Simulation summary

[PET-OMAD-S (machine-learned potential)] Pd5Au2Zn2 [C2/m], (001) surface, 11.3 Å film: surface energy per unit area = 1.53 J/m^2
[LDA] YHfP2 [R-3m], (11-20) surface, 3.8 Å film (remark: doubtful: it includes the strain energy of another functional's geometry): surface energy per unit area = 1.59 J/m^2
[PBEsol+SOC] Ga2Gd [P6/mmm], (11-20) surface plane, 8.4 Å film: surface energy per unit area = 1.42 J/m^2
[r2SCAN+SOC] N4NbTaTi2 [I4/mmm], (100) surface plane, 10.8 Å film: surface energy per unit area = 1.35 J/m^2
[LDA] TiTaWRu [P4mm], (110) surface, 17.7 Å film (remark: doubtful: it includes the strain energy of another functional's geometry): surface energy per unit area = 3.12 J/m^2
[vdW-DF-cx] Al6As5P [C2], (100) surface plane, 17.9 Å film (remark: doubtful: it includes the strain energy of another functional's geometry): surface energy per unit area = 0.95 J/m^2
[HSE06] GdNiAl [P-62m], (10-10) surface, 5.9 Å film (remark: doubtful: it includes the strain energy of another functional's geometry): surface energy per unit area = 1.42 J/m^2
[HSE06] GaPtSi [P4/nmm], (101) surface plane, 10.1 Å film (remark: doubtful: it includes the strain energy of another functional's geometry): surface energy per unit area = 1.03 J/m^2
[HSE06] BaMg2Si2 [I4/mmm], (100) surface, 13.8 Å film (remark: doubtful: it includes the strain energy of another functional's geometry): surface energy per unit area = 0.93 J/m^2
[OFR2] Ta4Pd [Fmmm], (010) surface, 9.0 Å film (remark: doubtful: it includes the strain energy of another functional's geometry): surface energy per unit area = 2.40 J/m^2
[HISS] Mo4GaGeC2 [P-6m2], (11-20) surface, 6.2 Å film (remark: doubtful: it includes the strain energy of another functional's geometry): surface energy per unit area = 2.36 J/m^2
[r2SCAN] Mo3NbW [I4mm], (100) surface plane, 11.1 Å film: surface energy per unit area = 3.62 J/m^2
[r2SCAN+SOC] AlMgPt2 [P4/mmm], (110) surface plane, 8.2 Å film (remark: doubtful: it includes the strain energy of another functional's geometry): surface energy per unit area = 1.60 J/m^2
[HSE06] AlMg2Zn2 [P4/mbm], (100) surface plane, 6.6 Å film (remark: doubtful: it includes the strain energy of another functional's geometry): surface energy per unit area = 0.96 J/m^2
[BEEF-vdW] CrB4 (chromium tetraboride) [Pnnm], (001) surface plane, 7.1 Å film (remark: doubtful: it includes the strain energy of another functional's geometry): surface energy per unit area = 3.34 J/m^2
[r2SCAN] Ag4SiO4 [P42/n], (001) surface, 4.6 Å film: surface energy per unit area = 0.69 J/m^2